{"compound": "MnGeS3", "space_group": "P21/c", "method": "r2SCAN+rVV10 shifted to the HSE06 gap", "direct absorption onset at α = 1 μm⁻¹ [eV]": 3.13, "theoretical blueshift of the absorption onset from the bandgap [eV]": 0.28, "direct absorption onset at α = 10 μm⁻¹ [eV]": 3.47, "direct optical absorption coefficient α at λ = 589 nm [per μm]": 0.00, "ideal solar cell efficiency for a 0.5 μm thick absorber with direct absorption only [%]": 3.0}
{"compound": "Cs3Y2I9", "space_group": "P63/mmc", "method": "r2SCAN+rVV10 shifted to the HSE06 gap", "direct absorption onset at α = 1 μm⁻¹ [eV]": 3.72, "theoretical blueshift of the absorption onset from the bandgap [eV]": 0.28, "direct absorption onset at α = 10 μm⁻¹ [eV]": 4.12, "direct optical absorption coefficient α at λ = 589 nm [per μm]": 0.00, "ideal solar cell efficiency for a 0.5 μm thick absorber with direct absorption only [%]": 0.5}
{"compound": "Cu3Mg(OH)6Cl2", "space_group": "P-3m1", "method": "r2SCAN+rVV10 shifted to the HSE06 gap", "direct absorption onset at α = 1 μm⁻¹ [eV]": 4.19, "theoretical blueshift of the absorption onset from the bandgap [eV]": 0.38, "direct absorption onset at α = 10 μm⁻¹ [eV]": 5.19, "direct optical absorption coefficient α at λ = 589 nm [per μm]": 0.00, "ideal solar cell efficiency for a 0.5 μm thick absorber with direct absorption only [%]": 0.0}
{"compound": "C16H14O10", "space_group": "P-1, triclinic", "method": "r2SCAN+rVV10 shifted to the HSE06 gap", "direct absorption onset at α = 1 μm⁻¹ [eV]": 3.62, "theoretical blueshift of the absorption onset from the bandgap [eV]": 0.29, "direct absorption onset at α = 10 μm⁻¹ [eV]": 3.62, "direct optical absorption coefficient α at λ = 589 nm [per μm]": 0.00, "ideal solar cell efficiency for a 0.5 μm thick absorber with direct absorption only [%]": 0.7}
{"compound": "Gd2Mo4O15", "space_group": "P-1", "method": "r2SCAN shifted to the HSE06 gap", "direct absorption onset at α = 1 μm⁻¹ [eV]": 3.89, "theoretical blueshift of the absorption onset from the bandgap [eV]": 0.07, "direct absorption onset at α = 10 μm⁻¹ [eV]": 4.79, "direct optical absorption coefficient α at λ = 589 nm [per μm]": 0.00, "ideal solar cell efficiency for a 0.5 μm thick absorber with direct absorption only [%]": 0.1}
{"compound": "BaCd3Br8", "space_group": "R-3m", "method": "r2SCAN+rVV10 shifted to the HSE06 gap", "direct absorption onset at α = 1 μm⁻¹ [eV]": 3.87, "theoretical blueshift of the absorption onset from the bandgap [eV]": 0.15, "direct absorption onset at α = 10 μm⁻¹ [eV]": 4.78, "direct optical absorption coefficient α at λ = 589 nm [per μm]": 0.00, "ideal solar cell efficiency for a 0.5 μm thick absorber with direct absorption only [%]": 0.2}
{"compound": "Be2GeO4", "space_group": "R-3, rhombohedral", "method": "r2SCAN shifted to the HSE06 gap", "direct absorption onset at α = 1 μm⁻¹ [eV]": 6.40, "theoretical blueshift of the absorption onset from the bandgap [eV]": 0.19, "direct absorption onset at α = 10 μm⁻¹ [eV]": 7.27, "direct optical absorption coefficient α at λ = 589 nm [per μm]": 0.00, "ideal solar cell efficiency for a 0.5 μm thick absorber with direct absorption only [%]": 0.0}
{"compound": "TlVCl4", "space_group": "I41/amd", "method": "r2SCAN+U+rVV10 shifted to the HSE06 gap", "direct absorption onset at α = 1 μm⁻¹ [eV]": 3.30, "theoretical blueshift of the absorption onset from the bandgap [eV]": 0.08, "direct absorption onset at α = 10 μm⁻¹ [eV]": 4.81, "direct optical absorption coefficient α at λ = 589 nm [per μm]": 0.00, "ideal solar cell efficiency for a 0.5 μm thick absorber with direct absorption only [%]": 2.1}